First-principles data

We ran HSE06 at r2SCAN's lattice on the Mg_Zr-Si_Zr associate in baddeleyite (zirconia) (q = -2, point group C1) (remark: the structure may be metastable in r2SCAN) and found that its average distance between the defect Si atom and 3 neighboring O atoms is 1.637 angstrom.